First-principles data

Crystal, Symmetry, Functional, Remark, Enthalpy of formation [eV/atom]
Cu2Bi2O2SSe, P4mm, r2SCAN+rVV10, -, -0.80
GaAlPSb, "Pmc2₁, #26", MS2, doubtful: it includes the strain energy of another functional's geometry, -0.32
TaAu, "P4/mmm, #123", r2SCAN+rVV10, -, -0.05
hexagonal Li₃P, -, r²SCAN, -, -0.82
YScSbAsO₈, "I4̄m2, #119", MACE-MPA-0 (machine-learned potential), -, -2.39
HgSb₂Se₂Cl₂, "C2/m, #12", PBEsol+D3, doubtful: it includes the strain energy of another functional's geometry, -0.44
MgZrZn₂, "Fm3̄m, #225", LDA, -, -0.18
SnGe7Si4, P3m1, r²SCAN, -, 0.08